| formula | case | functional | remark | h_O above the clean-surface top atomic plane [Å] | off-site relaxation distance of oxygen [Å] | nearest O–Si separation [Å] | O Bader charge [e] | largest host-lattice atomic displacement u_max [Å] |
|---|---|---|---|---|---|---|---|---|
| O_Mo defect 2.4 Å beneath the Si-terminated hexagonal MoSi2(10-11) surface | O moves off-site on relaxation | rev-vdW-DF2 | metastable, as the impurity lies over 1 eV lower away from the site | -1.50 | 1.40 | 1.79 | -1.68 | 0.29 |